DFT results

Formula  Space group  System  Method  Calculated band gap [eV]  experiment
Sc2Se3 (scandium selenide)  R-3m  freestanding sheet, 2 layers  HSE06+D3  2.3  bulk Sc2Se3 (Fddd): band gap = 2.13 eV